{"compound": "Ag2Ta4O11", "space_group": "R-3c", "system": "Ti on Ta's site, site 18e at 0.36 0 0.25", "method": "r2SCAN with HSE06 band edges", "remark": "further charges may be stable", "zero phonon line (electron capture at charge 0) [eV]": 3.25, "relaxation energy (electron capture at charge 0) [eV]": 0.96, "mean phonon energy (electron capture at charge 0) [meV]": 55, "lower bound on the Huang Rhys factor (electron capture at charge 0)": 17.5, "classical barrier to nonradiative capture (electron capture at charge 0) [eV]": 1.37, "emission peak if radiative (electron capture at charge 0) [eV]": 2.29}
{"compound": "ZnTe", "space_group": "#186", "system": "aluminum substitutional on zinc, 2b position, fractional coordinates 1/3, 2/3, 0.75", "method": "r2SCAN+rVV10 with HSE06 band edges", "zero phonon line (hole capture at charge -1) [eV]": 1.86, "relaxation energy (hole capture at charge -1) [eV]": 0.60, "emission peak if radiative (hole capture at charge -1) [eV]": 1.25, "emission width at 300 K (hole capture at charge -1) [eV]": 0.42}